Calculated properties

| Crystal | Space group | System | Method | Remark | Result |
|---|---|---|---|---|---|
| MoCrRh4 | Amm2, No. 38 | - | r²SCAN + spin-orbit coupling | - | Cr orbital moment for magnetization along [0 1 0.93] 0.007 Bohr magnetons; Cr orbital moment for magnetization along [0 1 −0.04] 0.013 Bohr magnetons |
| Ti4Co5Zn | P4/mmm, No. 123 | - | r²SCAN + spin-orbit coupling | - | magnetocrystalline anisotropy constant -0.17 MJ/m³; magnetic anisotropy energy (MAE) -0.028 meV per magnetic atom |
| CaCu2O3 | Cmmm | - | r²SCAN shifted to the HSE06 gap | - | Abbe value 8.6 |
| Ba3SrZn2 | P4/mmm, No. 123 | - | r2SCAN | - | quadrupole asymmetry parameter for strontium 0.00; quadrupole asymmetry parameter for zinc 0.00 |
| NaCrVSe4 | Pm, No. 6 | - | r²SCAN + spin-orbit coupling | - | magnetocrystalline anisotropy constant 0.0025 MJ/m³; magnetic anisotropy energy (MAE) 0.0013 meV per magnetic atom |
| tetragonal PbTiO3 | P4mm, No. 99 | O vacancy (V_O), site 1b at 0.5 0.5 0.84 | DD-RSH-CAM | further charges may be stable | transition level ε(2+/+) measured down from the CBM 1.48 eV; transition level ε(+/0) measured down from the CBM 0.72 eV |
| Sr5Co3F19 | Cc, No. 9 | - | HSE06 | - | calculated Eg^dir 3.75 eV |
| Ge5Te4S | Imm2, No. 44 | - | r²SCAN + spin-orbit coupling | The undoped crystal's own electrons and holes change the coefficient by 10 μV/K or more up to 10¹⁹ per cm³ at 600 K and up to 10¹⁹ at 900 K, and the second set's often at heavier doping and lower temperature too. Those values hang on the gap, and on giving electrons and holes the same relaxation time. r2SCAN usually makes a gap too narrow | Sb (undoped, 300 K) -207 uV/K; Sb (undoped, 600 K) -12 uV/K; Sb (undoped, 900 K) 68 uV/K |
| CaPd2Au | P4/mmm, No. 123 | - | r2SCAN | - | principal component of the electric field gradient at the gold site -18.8 ×10²¹ V/m²; quadrupole asymmetry parameter for gold 0.00; Au quadrupolar coupling constant CQ (absolute value) 248 MHz; Au NQR frequency ν_NQR (highest line) 124 MHz |
| Y4Mg3Co | P4/mmm, No. 123 | - | r²SCAN + spin-orbit coupling | - | magnetocrystalline anisotropy constant -0.014 MJ/m³; magnetic anisotropy energy (MAE) -0.018 meV per magnetic atom |
| Ba4Pt | P2/m | - | r²SCAN+rVV10 | - | Bader partial charge averaged over Ba sites 0.51 e; Bader partial charge averaged over Pt sites -2.02 e |
| argutite (GeO2) | - | substitutional Mn on the Ge site (Mn_Ge), in the growth that favours it most | r²SCAN with HSE06 band edges | - | ΔEf(q = +1) with the Fermi energy at the VBM 1.02 eV; ΔEf(q = 0) with the Fermi energy at the VBM 0.05 eV |
| Ba3W2O9 | R-3c, No. 167 | substitutional vanadium on the W site, in the growth that favours it most | r²SCAN with HSE06 band edges | further charges may be stable | energy of defect formation with the Fermi level at the gap centre 0.92 eV |
| Mg2PtAu4 | I4/mmm, No. 139 | - | r2SCAN | - | principal component of the electric field gradient at the platinum site -6.17 ×10²¹ V/m²; quadrupole asymmetry parameter for platinum 0.00 |
| Cs2AuIF8 | Immm, No. 71 | - | r2SCAN | - | Au quadrupolar coupling constant CQ (absolute value) 230 MHz; Au NQR frequency ν_NQR (highest line) 116 MHz |
| amorphous Nb2Zr2O9 on 4H-SiC | - | - | r2SCAN | a learned potential made the glass | insulator mass density ρ 4.504 g cm⁻³; gate dielectric optical permittivity ε_opt 4.308 |
| MoNi4Pt3 | Immm, No. 71 | - | r2SCAN | - | quadrupole asymmetry parameter for molybdenum 0.89 |
| Sr4Mn3O10 | I4/mmm, No. 139 | - | r2SCAN | - | AFM ordering temperature (TN) 116 K; mean-field critical temperature 240 K; Curie–Weiss temperature -349 K; spin-wave bandwidth 42 meV; fastest spin-wave speed 14 km/s |
| Sr2MgWO6 | I4/m, No. 87 | at 300 K | r2SCAN | - | median mean free path Λ of thermal energy carriers 1.4 nm; median speed of heat-carrying phonons 2.3 km/s; τ_median of heat-conducting phonons 0.65 ps |
| Sr2Cu2ZnO2S2 | I4/mmm, No. 139 | - | r²SCAN + spin-orbit coupling | - | Seebeck coefficient α at 600 K without doping -521 uV/K |
| NiCo3Cr8S16 | Pmm2 | - | r2SCAN | - | cell volume per atom 17.3 Å3/atom |
| GdO(NO3) | Aem2 | - | r²SCAN + spin-orbit coupling | - | orbital moment per Gd atom (M ∥ c) 0.015 Bohr magnetons; Gd orbital moment for magnetization along the b axis 0.015 Bohr magnetons |
| CaNiAsN | P4/nmm | - | r2SCAN | - | elastic stiffness C66 61.6 GPa |
| Ta5B6 (010) on top of AlN (10-10) | - | - | r²SCAN+rVV10 | this method failed a lab check: work of separation | interfacial work of separation 3.03 J/m^2 |